DFT results

Formula, Space group, System, Functional, Remark, Result
amorphous SiO2 with 4.1 OH per nm², -, "bis(ethylcyclopentadienyl)ruthenium adsorbed on a full inhibitor layer of 1,3-dimethylimidazol-2-ylidene (bound by IMe + H* → C5H9N2*; 0.7 per nm²), 1.45 nm² cell, gas at 10 Pa", transition-state theory on optB88-vdW//r2SCAN+rVV10, not checked against measurements; one patch of a glass that a learned potential made; the slab has a lower form; with estimated vibrations, "log10(equilibrium coverage) of the molecularly adsorbed species at 250 °C, as a fraction of sites and with reactions neglected -2.5"
elemental silicon-I, -, "B–In complex (BSi–InSi), charge 0, C3v symmetry, local vibrational mode: the only one, 2-fold degenerate", r²SCAN, the structure may be metastable in r2SCAN; the ground state's spin is unsure; a nearby empty level may soften the modes too much, "ν_harm 666 cm-1; ω_harm (64-site cell, 1 k-point) 669 cm-1; harmonic vibrational frequency with the defect's ¹¹B replaced by ¹⁰B 692 cm-1"
"initially bare anatase TiO2(101), after replacing 2.6 O per nm² by S", -, "reaction O(surface) + H2S(g) → S(surface) + H2O(g), 1.16 nm² cell", r2SCAN+rVV10, not checked against measurements, mean energy of reaction for building up this coverage from zero 0.20 eV; average reaction energy from 1.7 per nm² to this coverage 0.18 eV
a Si dangling bond (backed by three Si) near the interface of SiO2 on Si(001) under 1.5% biaxial tension, -, 0.9 Å into the Si from interface 2, r²SCAN, one site in one model; the same calculation in HSE06 failed its lab check, effective correlation energy U for defect charge q = 0 1.02 eV
lone niobium (Nb) atom on free-standing monolayer h-BN with a six-atom vacancy cluster forming one ring, -, -, HSE06+rVV10 on r2SCAN+rVV10 geometries, the same calculation in r2SCAN+rVV10 missed its lab check, "binding energy at the most stable site, relative to the free atom (positive = bound) 7.19 eV; relative energy of the deepest site (zero: adatom on pristine sheet) -6.27 eV"
4H-SiC (space group P6₃mc) with 1.56% of the C atoms replaced by Ge (7.6×10²⁰ cm⁻³), -, "uncharged dopants in a regular array, each on a quasi-cubic site next to 4 silicon atoms, r2SCAN lattice as before doping, 3m symmetry at the dopant, SOC ignored", r²SCAN, "not checked against measurements; another form is close in energy, and other methods may prefer it", ratio of free-carrier concentration in the host bands to dopant concentration 0.00
gaseous AsEt3, -, name: triethylarsine, binary-encounter-Bethe (BEB) theory on Hartree-Fock orbitals with an ωB97M-V threshold, not checked against measurements, electron-impact TICS at 70 eV 20.7 Å²; electron-impact TICS at 100 eV 19.9 Å²; electron-impact TICS at 200 eV 15.4 Å²; electron-impact TICS at 500 eV 8.89 Å²; electron-impact TICS at 1000 eV 5.35 Å²
polar Pca2₁ HfO2 with cation-site fractions of 6.25% Al and 6.25% Nb, -, "(001) film, -2% biaxial strain, Hf28Al2Nb2O64 SQS cell, single domain, axis 1 = long axis, axis 3 ∥ P (fluorite reference)", r²SCAN, not checked against measurements, "effective piezoelectric coefficient d33,f of a clamped film along the film normal -1.57 pm/V"
perovskite CaTiO3, -, "(001) film clamped to the lattice of LaNiO3, space group P21/m", r2SCAN+rVV10, not checked against measurements, O character of the VBM 0.96; normalized projection of the CBM onto Ti atoms 0.94; normalized projection of the CBM onto O atoms 0.05
adsorbed Al cluster of size n = 6 on Mo(110), -, not reacted with the substrate, GGA-PBEsol, the same calculation in r2SCAN+rVV10 missed its lab check, energy of the heaped or upright form less the flat-lying form 1.14 eV
β-Si3N4(0001) slab capped with 6.0 NH2/nm² and 6.0 NH/nm², -, "etch step (*N)2(*NH)TiF + H2O(g) → (*N)2TiF(OH)···*NH2 (H2O adding across the Ti-N back bond (to *NH); Ti in place of the reacting Si atom), A_cell = 1.50 nm²", HSE06-D3(BJ)//r2SCAN+rVV10, not checked against measurements, energy of adsorption before reaction (negative = favourable) -0.51 eV; E(product) − E(separated reactants) -0.34 eV
isolated neutral Ne–Ti atom pair, -, minimum-energy electronic state among those found, scalar-relativistic r2SCAN, -, E_HOMO at R = 0.9 Å -3.71 eV; E_HOMO at R = 1 Å -3.61 eV; E_HOMO at R = 1.1 Å -3.56 eV; E_HOMO at R = 1.2 Å -3.50 eV; E_HOMO at R = 1.3 Å -3.46 eV; E_HOMO at R = 1.4 Å -3.31 eV
"pyridine adsorbed on hydroxylated α-Al2O3(0001), with 15.3 bridging OH per nm²", -, 0.73 intact molecules per nm², HSE06-D3//r2SCAN+rVV10, not checked against measurements, ΔE_ads (negative means binding) -0.70 eV
"slab model of the orthorhombic Pca21 Hf0.5Zr0.5O2 (001) surface (free-standing, 6 cation layers)", -, "polar axis c, Hf and Zr in alternate planes, 1×2 cell, with 2 × (OH⁻ added on the positive face and H⁺ added on the negative face), doped with 1 Sr for Hf and 1 O vacancy per 53 Å² cell, dopants in the outermost cation layer at the polarization's negative face", r2SCAN on r2SCAN+rVV10 geometries, not checked against measurements; sensitive to the arrangement of H, E_vac offset change vs. undoped film (P+ face minus P− face) -0.76 eV
monoclinic hafnium dioxide, P2_1/c, "Hg atom occupying a Hf lattice site (HgHf), net magnetization 1 μB (q = +1), 0 μB (q = 0)", HSE, -, donor level (1+/0) above E_v 1.06 eV; donor level (1+/0) below E_c 4.66 eV
the aqueous reaction HCl + SiF3(N(SiH3)2) → SiF3Cl + SiH3(NHSiH3), -, "undissociated molecules at 1 mol/L in pure water, no explicit solvent", PBE0-D3(BJ)/SMD//B3LYP-D4, checked against only a few measurements, reaction free energy at 25 °C -8.5 kJ/mol